DFT results

formula	space group	system	functional	workfunction [eV]
ZrNbNiP (010)	No. 11	film thickness 3.6 Å	GGA-PBEsol	3.56
TaZn3 (10-11)	No. 194	film thickness 9.4 Å	HISS	4.42
Sr2P (10-11)	No. 166	film thickness 11.2 Å	r2SCAN+SOC	2.24
Ir3Si	I4/mcm	(101) surface, 10.9 Å film	HSE	5.08